crystal, symmetry, functional, result
tetragonal Ca2MgPd2, No. 127, r²SCAN, "electrons per atom (filled shells, Pd 4d) 9.7; band centre from the Fermi level (filled shells, Pd 4d) -2.85 eV"
monoclinic AgTeO4, No. 15, r²SCAN, "electrons per atom (filled shells, O 2p) 5.0; band centre from the valence band top (filled shells, O 2p) -3.17 eV"
cubic La3Sb5O12, No. 217, r²SCAN, "electrons per atom (filled shells, La 5d) 1.1; band centre from the valence band top (filled shells, La 5d) -3.06 eV; electrons per atom (filled shells, La 4f) 0.2; band centre from the valence band top (filled shells, La 4f) -2.16 eV; electrons per atom (filled shells, Sb 5s) 1.5; band centre from the valence band top (filled shells, Sb 5s) -5.97 eV"
half-Heusler GdPtBi, -, r²SCAN+rVV10, "electrons per atom (filled shells, Gd 5d) 2.2; band centre from the Fermi level (filled shells, Gd 5d) -2.92 eV; electrons per atom (filled shells, Gd 4f) 7.1; band centre from the Fermi level (filled shells, Gd 4f) -5.46 eV; electrons per atom (filled shells, Pt 5d) 9.0; band centre from the Fermi level (filled shells, Pt 5d) -3.67 eV"
orthorhombic TaNi5Pt6, No. 65, r²SCAN, "electrons per atom (filled shells, Ta 5d) 3.9; band centre from the Fermi level (filled shells, Ta 5d) -4.01 eV; electrons per atom (filled shells, Ni 3d) 8.8; band centre from the Fermi level (filled shells, Ni 3d) -1.94 eV; electrons per atom (filled shells, Pt 5d) 9.0; band centre from the Fermi level (filled shells, Pt 5d) -3.95 eV"
rhombohedral Ba2CdB6O12, No. 148, r²SCAN, "electrons per atom (filled shells, O 2p) 5.0; band centre from the valence band top (filled shells, O 2p) -2.96 eV"
triclinic Lu3SbO7, No. 2, r²SCAN, "electrons per atom (filled shells, Lu 5d) 1.2; band centre from the valence band top (filled shells, Lu 5d) -2.80 eV; electrons per atom (filled shells, Lu 4f) 14; band centre from the valence band top (filled shells, Lu 4f) -1.86 eV; electrons per atom (filled shells, Sb 5s) 0.7; band centre from the valence band top (filled shells, Sb 5s) -8.17 eV"
trigonal TlCrWO6, No. 149, r²SCAN+U, "electrons per atom (filled shells, W 5d) 2.9; band centre from the valence band top (filled shells, W 5d) -5.16 eV; electrons per atom (filled shells, O 2p) 4.9; band centre from the valence band top (filled shells, O 2p) -3.42 eV"